DFT results

We ran r²SCAN molecular dynamics on the recoil ejection of Cl from the surface of Si(100)-(2×1), with one H on each dimer atom, then modified (H replaced by Cl: 3.4 per nm²) (kick along the outward normal to the Cl atom, which has 1 Cl-Si bond to the surface and is outermost, 1.18 nm² cell at 0 K, one trajectory after a recoil of 5.028 eV) and found that its local moment μ_Cl (within atomic spheres, t = 10.18 fs) is 0.00 μ_B, its local moment μ_Cl (within atomic spheres, t = 22.56 fs) is 0.00 μ_B, its local moment μ_Cl (within atomic spheres, t = 37.96 fs) is 0.00 μ_B, its local moment μ_Cl (within atomic spheres, t = 55.56 fs) is 0.36 μ_B and its local moment μ_Cl (within atomic spheres, t = 79.76 fs) is 0.47 μ_B.
When the recoil ejection of Cl from the surface of Cl/SiO₂(101) (α-cristobalite, Cl coverage 4.9 nm⁻²) (single trajectory, topmost Cl bonded to 1 surface Si atom and given 5.918 eV of kinetic energy along the outward normal, 1.63 nm² supercell, T = 0 K) is calculated with r²SCAN molecular dynamics, the local moment μ_Cl (within atomic spheres, t = 9.56 fs) is 0.00 μ_B, the local moment μ_Cl (within atomic spheres, t = 21.3 fs) is 0.00 μ_B, the local moment μ_Cl (within atomic spheres, t = 36.59 fs) is 0.00 μ_B, the local moment μ_Cl (within atomic spheres, t = 54.59 fs) is 0.44 μ_B and the local moment μ_Cl (within atomic spheres, t = 84.59 fs) is 0.52 μ_B.